DFT results

Crystal; Case; Functional; Remark; log10 of the site-normalised net rate (s⁻¹) at 150 °C, parallel reactions not considered; log10 of the site-normalised net rate (s⁻¹) at 250 °C, parallel reactions not considered; log10 of the site-normalised net rate (s⁻¹) at 350 °C, parallel reactions not considered
amorphous SiO2 film surface with an areal OH density of 4.1/nm²; "reaction O-H* + Mo(NMe2)4 → O-Mo(NMe2)3* + HNMe2 (Mo(NMe2)4 = tetrakis(dimethylamido)molybdenum) at a full inhibitor layer of (dimethylamino)trimethylsilane (bound by SiMe3(NMe2) + H* → SiC3H9* + C2H7N; 2.8 per nm²), in-plane cell area 1.45 nm², pressure of the gas 10 Pa"; transition-state theory on r2SCAN+rVV10; "not checked against measurements; from a constrained structure, not a true saddle; one patch of a glass that a learned potential made; the slab has a lower form; with estimated vibrations"; -28.6; -24.1; -21.0